Simulation summary

Cs$_2$InCrF$_6$ (space group Fm$\bar{3}$m, cubic) by r2SCAN+U → magnetic moment 0.00 μB per atom
η-carbide-type Ti$_4$Ir$_2$O by DFT-r2SCAN → magnetic moment 0.09 μB per atom